DFT results

Task: estimate the r2SCAN with a full core hole result for an O atom (neighbours Ga at 1.89 Å (which has 4 O), Ga at 1.92 Å (4 O), In at 2.20 Å (5 O), Zn at 2.20 Å (5 O); 2.54 Å from the defect) at an O vacancy (charge +2; the missing O was bonded to 3 In and 1 Ga; nearest metals Ga at 2.2 Å, In at 2.2 Å, In at 2.3 Å, In at 2.6 Å and Ga at 3.4 Å) in InGaZnO₄ (amorphous) (broadening of 1 eV, energy axis shifted so the ZnO peak matches experiment) (remark: such values missed their lab check; a learned potential made the glass).
Answer: oxygen K-edge XAS onset (0.25 Mb cross-section threshold) 532.51 eV, O K-edge XAS intensity-weighted average energy (IWAE, 528–548 eV) 538.81 eV, O K-edge XANES peak energy (peak 1 of 4) 533.9 eV, E_peak (O K-edge XAS, 2nd of 4 peaks) 536.8 eV, energy of the 3rd of 4 peaks in the O K-edge XAS spectrum 539.3 eV and location of the 4th of 4 maxima in the O K-edge absorption cross-section 545.0 eV

Q: What does r2SCAN with a full core hole give for an O atom (neighbours Ga at 1.84 Å (which has 4 O), In at 2.08 Å (6 O), In at 2.23 Å (7 O), In at 2.37 Å (6 O)) in amorphous In-Ga oxide (In:Ga = 1:1) (defect-free, quenched sample 4, 1 eV broadening, energy scale calibrated to ZnO's measured peak) (remark: such values missed their lab check; a learned potential made the glass)?
A: The oxygen K-edge XAS onset (0.25 Mb cross-section threshold) is 532.07 eV, the O K-edge XAS intensity-weighted average energy (IWAE, 528–548 eV) is 538.56 eV, the O K-edge XANES peak energy (peak 1 of 2) is 534.5 eV and the E_peak (O K-edge XAS, 2nd of 2 peaks) is 537.5 eV.

Q: What does r2SCAN with half a core hole give for an O atom (neighbours Zn at 1.97 Å (which has 4 O), Zn at 2.06 Å (4 O), In at 2.13 Å (6 O), In at 2.14 Å (6 O)) in amorphous In-Ga-Zn-O (In:Ga:Zn = 4:1:1) (defect-free, melt-quenched sample 3, broadened by 1 eV, energy scale aligned to the experimental peak of ZnO) (remark: such values missed their lab check; a learned potential made the glass)?
A: The oxygen K-edge XAS onset (0.25 Mb cross-section threshold) is 531.60 eV, the O K-edge XAS intensity-weighted average energy (IWAE, 528–548 eV) is 538.84 eV, the O K-edge XANES peak energy (peak 1 of 4) is 534.4 eV, the E_peak (O K-edge XAS, 2nd of 4 peaks) is 536.9 eV, the energy of the 3rd of 4 peaks in the O K-edge XAS spectrum is 539.0 eV and the location of the 4th of 4 maxima in the O K-edge absorption cross-section is 545.7 eV.

Task: estimate the r2SCAN with a full core hole result for an O atom (neighbours Zn at 1.98 Å (which has 4 O), Zn at 1.99 Å (4 O), In at 2.24 Å (6 O), In at 2.38 Å (6 O)) in amorphous In-Ga-Zn oxide (In:Ga:Zn = 5:1:3) (defect-free, quenched sample 1, 1 eV broadening, energy scale calibrated to ZnO's measured peak) (remark: such values missed their lab check; a learned potential made the glass).
Answer: oxygen K-edge XAS onset (0.25 Mb cross-section threshold) 531.46 eV, O K-edge XAS intensity-weighted average energy (IWAE, 528–548 eV) 538.11 eV, O K-edge XANES peak energy (peak 1 of 4) 533.5 eV, E_peak (O K-edge XAS, 2nd of 4 peaks) 536.4 eV, energy of the 3rd of 4 peaks in the O K-edge XAS spectrum 537.9 eV and location of the 4th of 4 maxima in the O K-edge absorption cross-section 542.8 eV

Q: What does LAK with a full core hole on r2SCAN geometries give for the O atom (of those within 4 Å) whose 1s level changes most at an O vacancy (charge 0) in In₂O₃ (amorphous) (remark: such values missed their lab check; a learned potential made the glass; most sites may ionize in a larger cell; some sites aren't minima in HSE06; some sites include a lasting rearrangement of the glass)?
A: The average oxygen K-edge X-ray absorption threshold of 12 sites, taken where the cross section reaches 0.25 Mb with 1 eV broadening and calibration against the measured peak of ZnO is 530.97 eV, the O K-edge XANES onset energy (minimum across 12 sites, 0.25 Mb cross-section criterion, 1 eV broadening, energy scale aligned with the measured ZnO peak) is 530.27 eV, the maximum O K-edge absorption onset over 12 sites (cross-section threshold 0.25 Mb, 1 eV broadening, calibrated to the measured ZnO peak) is 531.53 eV, the 1σ width of the distribution of O K-edge absorption onset energies over 12 sites is 0.37 eV, the O K-edge onset for O bonded to 3 In (σ = 0.25 Mb, 1 eV broadening, calibrated to expt. ZnO peak, avg. of 5 sites) is 530.82 eV and the O K-edge onset for O bonded to 4 In (σ = 0.25 Mb, 1 eV broadening, calibrated to expt. ZnO peak, avg. of 7 sites) is 531.07 eV.

Q: What does r2SCAN with half a core hole give for an O atom (neighbours In at 2.08 Å (which has 5 O), In at 2.08 Å (5 O), In at 2.13 Å (6 O)) in amorphous In-Ga-O with In:Ga = 3:1 (defect-free, melt-quenched sample 2, broadened by 1 eV, energy scale aligned to the experimental peak of ZnO) (remark: such values missed their lab check; a learned potential made the glass)?
A: The oxygen K-edge XAS onset (0.25 Mb cross-section threshold) is 531.11 eV, the O K-edge XAS intensity-weighted average energy (IWAE, 528–548 eV) is 538.43 eV, the O K-edge XANES peak energy (peak 1 of 3) is 533.2 eV, the E_peak (O K-edge XAS, 2nd of 3 peaks) is 539.4 eV and the energy of the 3rd of 3 peaks in the O K-edge XAS spectrum is 543.4 eV.

Q: What does LAK with a full core hole on r2SCAN geometries give for an O atom (neighbours Ga at 1.86 Å (which has 4 O), Ga at 1.96 Å (4 O), In at 2.27 Å (5 O), In at 2.57 Å (6 O); 2.08 Å from the defect) at an O vacancy (charge 0; the missing O was bonded to 1 In, 2 Ga and 1 Zn; nearest metals In at 1.7 Å, Ga at 2.0 Å, Zn at 2.1 Å, Ga at 2.2 Å and In at 3.7 Å) in amorphous In-Ga-Zn oxide (In:Ga:Zn = 3:1:2) (1 eV broadening, energy scale calibrated to ZnO's measured peak) (remark: such values missed their lab check; a learned potential made the glass; it may ionize in a larger cell)?
A: The oxygen K-edge XAS onset (0.25 Mb cross-section threshold) is 532.02 eV, the O K-edge XAS intensity-weighted average energy (IWAE, 528–548 eV) is 538.58 eV, the O K-edge XANES peak energy (peak 1 of 3) is 533.6 eV, the E_peak (O K-edge XAS, 2nd of 3 peaks) is 537.2 eV and the energy of the 3rd of 3 peaks in the O K-edge XAS spectrum is 541.1 eV.

Task: estimate the LAK with a full core hole on r2SCAN geometries result for an O atom (neighbours Ga at 1.82 Å (which has 4 O), Ga at 1.97 Å (4 O), In at 2.13 Å (6 O), Zn at 2.30 Å (5 O)) in amorphous In-Ga-Zn-O (In:Ga:Zn = 2:2:1) (defect-free, melt-quenched sample 4, broadened by 1 eV, energy scale aligned to the experimental peak of ZnO) (remark: such values missed their lab check; a learned potential made the glass).
Answer: oxygen K-edge XAS onset (0.25 Mb cross-section threshold) 532.60 eV, O K-edge XAS intensity-weighted average energy (IWAE, 528–548 eV) 539.06 eV, O K-edge XANES peak energy (peak 1 of 4) 534.5 eV, E_peak (O K-edge XAS, 2nd of 4 peaks) 539.5 eV, energy of the 3rd of 4 peaks in the O K-edge XAS spectrum 543.4 eV and location of the 4th of 4 maxima in the O K-edge absorption cross-section 546.0 eV

Q: What does LAK with a full core hole on r2SCAN geometries give for an O atom (neighbours Zn at 1.90 Å (which has 4 O), Zn at 1.91 Å (4 O), Zn at 1.98 Å (4 O)) in amorphous In-Ga-Zn-O (In:Ga:Zn = 5:1:6) (defect-free, melt-quenched sample 3, broadened by 1 eV, energy scale aligned to the experimental peak of ZnO) (remark: such values missed their lab check; a learned potential made the glass)?
A: The oxygen K-edge XAS onset (0.25 Mb cross-section threshold) is 531.62 eV, the O K-edge XAS intensity-weighted average energy (IWAE, 528–548 eV) is 538.20 eV, the O K-edge XANES peak energy (peak 1 of 2) is 535.4 eV and the E_peak (O K-edge XAS, 2nd of 2 peaks) is 544.1 eV.

Task: estimate the LAK with a full core hole on r2SCAN geometries result for an O atom (of a hydroxyl; neighbours Zn at 2.02 Å (which has 5 O), Zn at 2.03 Å (4 O), In at 2.45 Å (6 O); H at 0.973 Å; 0.97 Å from the defect) at interstitial H (charge +1; as a hydroxyl; nearest metals Zn at 2.4 Å, In at 2.5 Å, Zn at 2.5 Å, In at 2.6 Å and In at 2.6 Å) in amorphous In-Ga-Zn-O (In:Ga:Zn = 4:2:3) (broadening of 1 eV, energy axis shifted so the ZnO peak matches experiment) (remark: such values missed their lab check; a learned potential made the glass).
Answer: oxygen K-edge XAS onset (0.25 Mb cross-section threshold) 533.25 eV, O K-edge XAS intensity-weighted average energy (IWAE, 528–548 eV) 539.21 eV, O K-edge XANES peak energy (peak 1 of 3) 536.1 eV, E_peak (O K-edge XAS, 2nd of 3 peaks) 537.8 eV and energy of the 3rd of 3 peaks in the O K-edge XAS spectrum 545.4 eV

Task: estimate the LAK with a full core hole on r2SCAN geometries result for an O atom (of a hydroxyl; neighbours In at 2.17 Å (which has 5 O), In at 2.29 Å (6 O), In at 2.37 Å (6 O); H at 0.986 Å; 0.99 Å from the defect) at interstitial H (charge +1; as a hydroxyl; nearest metals In at 2.5 Å, Ga at 2.7 Å, In at 2.7 Å, In at 2.8 Å and In at 3.1 Å) in amorphous In-Ga-Zn-O (In:Ga:Zn = 2:1:1) (broadening of 1 eV, energy axis shifted so the ZnO peak matches experiment) (remark: such values missed their lab check; a learned potential made the glass).
Answer: oxygen K-edge XAS onset (0.25 Mb cross-section threshold) 533.24 eV, O K-edge XAS intensity-weighted average energy (IWAE, 528–548 eV) 539.20 eV, O K-edge XANES peak energy (peak 1 of 3) 536.7 eV, E_peak (O K-edge XAS, 2nd of 3 peaks) 540.0 eV and energy of the 3rd of 3 peaks in the O K-edge XAS spectrum 546.4 eV

Task: estimate the r2SCAN with half a core hole result for an O atom (neighbours Ga at 1.87 Å (which has 4 O), Zn at 1.90 Å (4 O), Zn at 1.96 Å (4 O), Zn at 1.98 Å (4 O)) in amorphous In-Ga-Zn-O (In:Ga:Zn = 1:3:2) (defect-free, melt-quenched sample 1, broadened by 1 eV, energy scale aligned to the experimental peak of ZnO) (remark: such values missed their lab check; a learned potential made the glass).
Answer: oxygen K-edge XAS onset (0.25 Mb cross-section threshold) 532.97 eV, O K-edge XAS intensity-weighted average energy (IWAE, 528–548 eV) 539.71 eV, O K-edge XANES peak energy (peak 1 of 2) 536.4 eV and E_peak (O K-edge XAS, 2nd of 2 peaks) 538.3 eV

Task: estimate the LAK with a full core hole on r2SCAN geometries result for an O atom (of a hydroxyl; neighbours In at 2.28 Å (which has 6 O), In at 2.30 Å (6 O), In at 2.31 Å (6 O); H at 0.977 Å; 0.98 Å from the defect) at interstitial H (charge +1; as a hydroxyl; nearest metals In at 2.6 Å, Zn at 2.7 Å, In at 2.7 Å, Ga at 2.7 Å and In at 2.8 Å) in amorphous In-Ga-Zn-O (In:Ga:Zn = 3:1:1) (broadening of 1 eV, energy axis shifted so the ZnO peak matches experiment) (remark: such values missed their lab check; a learned potential made the glass).
Answer: oxygen K-edge XAS onset (0.25 Mb cross-section threshold) 533.47 eV, O K-edge XAS intensity-weighted average energy (IWAE, 528–548 eV) 539.07 eV, O K-edge XANES peak energy (peak 1 of 2) 535.4 eV and E_peak (O K-edge XAS, 2nd of 2 peaks) 539.0 eV

Task: estimate the r2SCAN with half a core hole result for an O atom (neighbours Ga at 1.87 Å (which has 4 O), Zn at 1.95 Å (4 O), Zn at 2.10 Å (4 O), Zn at 2.11 Å (4 O)) in amorphous In-Ga-Zn-O (In:Ga:Zn = 1:3:6) (defect-free, melt-quenched sample 4, broadened by 1 eV, energy scale aligned to the experimental peak of ZnO) (remark: such values missed their lab check; a learned potential made the glass).
Answer: oxygen K-edge XAS onset (0.25 Mb cross-section threshold) 532.35 eV, O K-edge XAS intensity-weighted average energy (IWAE, 528–548 eV) 539.07 eV, O K-edge XANES peak energy (peak 1 of 3) 534.8 eV, E_peak (O K-edge XAS, 2nd of 3 peaks) 538.3 eV and energy of the 3rd of 3 peaks in the O K-edge XAS spectrum 544.1 eV